Calculated properties

trigonal ordered ZnS0.5Te0.5 in No. 156, neutral Te-on-S antisite, 36-atom supercell, referenced to the pure elements / PET-OMat-S (machine-learned potential) / formation energy 0.46 eV
KI, (001) film, about 10 Å thick, with Na for the outermost K / PBE+D3(BJ) / electron affinity 2.66 eV
orthorhombic TiVNb2O8 in No. 21 / SevenNet-l3i5 (machine-learned potential) / bulk modulus 126 GPa
monoclinic SnZrF6 in No. 13, isolated sheet, 1-layer slab / LDA / hole mass (harmonic mean over directions) 3.528 m_e